Within HISS, MnGeF₆ in P1̄ is found to have a conduction-band effective mass of 0.57 mₑ.
Mg₂CdSnS₄ in R3m was studied in SG4, where its conduction-band effective mass equals 0.30 mₑ.